Computed values

Crystal  System  Functional  Remark  Electron-impact total ionization cross section (TICS) at 15 eV [Å²]  Electron-impact total ionization cross section (TICS) at 20 eV [Å²]  Electron-impact total ionization cross section (TICS) at 30 eV [Å²]  Electron-impact total ionization cross section (TICS) at 50 eV [Å²]  Electron-impact total ionization cross section (TICS) at 70 eV [Å²]  Electron-impact total ionization cross section (TICS) at 100 eV [Å²]
gaseous GeF(OH)3  name: fluorotrihydroxygermane  binary-encounter-Bethe (BEB) theory on G0W0 levels//ωB97X-D3(BJ)  not checked against measurements  0.409  2.08  5.09  8.15  9.25  9.57